[a symmetry test for piezoelectricity] TaO(AsO4) in P4/n: highest piezoelectric coupling k² for thickness-longitudinal vibration = 0.0 %, d33,max = 0.0 pC/N, magnitude of d33 along [001] = 0.0 pC/N, e33,max = 0.00 C m⁻², maximum effective transverse piezoelectric coefficient e31,f = 0.00 C m⁻², piezoelectric voltage coefficient g33 along the direction of its maximum = 0.0 mV m/N
[r2SCAN+U] 2H-CuFeO2 in P63/mmc, no. 194: formation energy = -1.3 eV per atom; vs measured: CuFeO2 (R-3m): formation enthalpy = -127.3 kcal/mol (single crystal, 298 K)
[r2SCAN+rVV10] orthorhombic Ba7Pt2Bi2 in Imm2, no. 44: magnetization M = 0.0 μB/atom
[r2SCAN] TlYHgTe3 in Cmcm: formation energy = -0.9 eV per atom
[r2SCAN] BaLa2Te4 in Fd-3m, (210) surface: E_surf = 0.4 J m⁻²
[r2SCAN] Mg2BeSi3P6 in I-42d: magnetization M = 0.0 μB/atom
[r2SCAN+rVV10] orthorhombic VS in Cmcm, no. 63: thermal-conductivity-weighted median phonon mean free path at room temperature from r2SCAN BTE calculations = 34.4 nm, relative weight of four-phonon processes in the scattering of heat-conducting phonons at room temperature (r2SCAN Boltzmann transport) = 6.8 %
[r2SCAN] Li2ZnCl4 in Fd-3m: ρ = 2.67 g/cc, energy relative to the most stable decomposition products = -4 meV per atom, crystal binding energy relative to isolated atoms = 3.18 eV per atom
[r2SCAN+rVV10] monoclinic Ca2(O2)F2 in C2/c, no. 15: V/N = 13 Å³/atom
[r2SCAN] Ba2BiHfO6 in Fm-3m: formation energy = -2.8 eV per atom
[r2SCAN] D019 Ni3Sn, (11-20) slab, non-spin-polarized: E_surf = 1.8 J m⁻²
[r2SCAN] cubic ZrHg3 in Pm-3m, no. 221: magnetization M = 0.0 μB/atom
[r2SCAN] Ba3Al2ThO8 in P21: ρ = 6.32 g/cc, energy relative to the most stable decomposition products = 5 meV per atom, crystal binding energy relative to isolated atoms = 6.36 eV per atom
[r2SCAN] Zr8Tc in C2/m: V/N = 22 Å³/atom
[r2SCAN] trigonal MgZn2O3 in P3m1, no. 156, temperature: 300: lattice contribution to the c-axis thermal conductivity at room temperature from Boltzmann transport theory at the r2SCAN level = 17.65 W m⁻¹ K⁻¹, relative increase in r²SCAN κ_lat at room temperature on removing phonon-isotope scattering = 8.0 %
[r2SCAN] rhombohedral Be3TeO6 in R-3, no. 148: bulk modulus K = 84 GPa
[r2SCAN] niggliite (PtSn): shear elastic modulus = 49 GPa, E = 133 GPa
[r2SCAN] orthorhombic TiTaB2 in Amm2, no. 38: formation energy = -0.9 eV per atom
[r2SCAN] tetragonal MnCo3 in P4/mmm, no. 123: ρ = 8.35 g/cc, energy relative to the most stable decomposition products = -7 meV per atom, crystal binding energy relative to isolated atoms = 4.48 eV per atom, density of states at the Fermi level = 0.47 per eV per atom
[HSE06] orthorhombic La2TaNbO2N4 in Pmn21, no. 31: magnetization M = 0.0 μB/atom
[r2SCAN+rVV10] cubic In3Br4 in Pm-3m, no. 221, (211) slab (remark: perhaps lowered by a distortion): E_surf = 0.1 J m⁻²
[r2SCAN, for the best-conducting or the mean polarisation] orthorhombic Mo4C15O3N4Cl8 in Amm2, no. 38: lowest plasmon energy ħω_p (highest-conductivity or averaged polarization) = 2.28 eV
[Boltzmann equation in r2SCAN+U, with K's mass set to 85.5] monoclinic K3MoO4 in P21/c, no. 14, temperature: 300, mass of: K, mass: 85.5 (remark: without scattering by spins): orientation-averaged phonon thermal conductivity at room temperature from the Boltzmann transport equation using r²SCAN+U and a modified mass for one element = 0.67 W m⁻¹ K⁻¹, largest principal value of the r2SCAN+U BTE lattice thermal conductivity tensor at room temperature after mass substitution on one element = 0.77 W m⁻¹ K⁻¹, lowest directional κL at room temperature (r2SCAN+U, phonon BTE, one element's mass altered) = 0.53 W m⁻¹ K⁻¹, κL,max/κL,min at room temperature with the mass of one element modified (r²SCAN+U, BTE) = 1.47, average isotopically pure lattice thermal conductivity at room temperature (BTE, r2SCAN+U, atomic mass of one element modified) = 0.68 W m⁻¹ K⁻¹, κL along a at room temperature (r2SCAN+U BTE, one element's mass changed) = 0.76 W m⁻¹ K⁻¹
[rev-vdW-DF2] rhombohedral SbTe3 in R-3m, no. 166: formation energy = -0.1 eV per atom
[Meep, on r2SCAN with the gap of HSE06] cubic SrPbTi2O6 in Fm-3m, no. 225: WGP extinction ratio at 248 nm = 31.1 dB, transmittance of the wire-grid polariser at a wavelength of 248 nm = 34 %
[r2SCAN] cubic AuVO3 in Pm-3m, no. 221: shear elastic modulus = 60 GPa, E = 166 GPa
[r2SCAN] tetragonal Hf4O5N2 in I4cm, no. 108: formation energy = -3.1 eV per atom
[HSE06] tetragonal Li2Cu4TiWTe8 in I-4m2, no. 119: calculated band gap including spin-orbit coupling = 1.03 eV, ρ = 5.35 g/cc, energy relative to the most stable decomposition products = 38 meV per atom
[r2SCAN] monoclinic HgGe5Si2SbAs in C2, no. 5: formation energy = 0.1 eV per atom
[r2SCAN] orthorhombic MgMnB4 in Cmmm, no. 65: ρ = 3.90 g/cc, energy relative to the most stable decomposition products = 7 meV per atom, crystal binding energy relative to isolated atoms = 5.24 eV per atom, density of states at the Fermi level = 0.09 per eV per atom
[r2SCAN] hexagonal CaHf3B8 in P6/mmm, no. 191, (20-21) slab: E_surf = 2.6 J m⁻²
[r2SCAN] cubic KPo4Te3 in Pm-3m, no. 221: optical transmission window width above the lowest-energy plasmon = 0.75 eV, width of the spectral range with hyperbolic behavior = 0.00 eV, C* (CIE L*C*h) = 1, color coordinate L* = 98, a* (+ red, − green) = 0.00, CIELAB b* = 1